Crystal  Space group  System  Theory  Remark  Result
Cd3Se3Te2Zn2  R3m  at 2 GPa  r2SCAN meta-GGA  -  volume per atom 22.6 Å³/atom
As4Ga3In4P3  R3m  at 6 GPa  HSE06 hybrid DFT  -  theoretical direct band gap 1.139 eV
C4H16Cl4FeN2  P21/c  -  HSE06+D3(BJ)  -  theoretical band gap Eg 3.68 eV
Cu5Ir  R32  -2.25% biaxial strain in the (10-10) plane, other dimensions held  DFT-LDA  -  DOS within ~0.2 eV of EF 0.443 states/eV per atom
CoPtNi5  R3m  -  EAM (force field)  -  c44 62.23 GPa; ν (Hill average) 0.329; longitudinal sound velocity vl (polycrystalline) 4.896 km s⁻¹; aggregate shear-wave velocity VS 2.470 km s⁻¹; ΘD (elastic) 365.6 K
Cs4CuO2RbSe  P4/mmm  -  DFT-LDA  -  theoretical direct band gap 0.583 eV
CsRbAgAs  P21/m  -  rSCAN  -  harmonic average of the effective mass of holes over crystal directions 1.701 m0
Bi4Si3  P-43m  at 2 GPa  r2SCAN meta-GGA  -  volume per atom 30.0 Å³/atom
Se6SnZr2  P-31m  -  BEEF-vdW  -  compression modulus 19 GPa
BiCuLi2S4  Pc  -  rSCAN  doubtful: it includes the strain energy of another functional's geometry  formation enthalpy -0.68 eV atom⁻¹
BeCdSe3Zn  Imm2  -  HSE06 hybrid DFT  -  theoretical direct band gap 2.426 eV
Nb11W  Immm  -1.5% uniaxial strain along [010]  r2SCAN meta-GGA  -  volume per atom 17.8 Å³/atom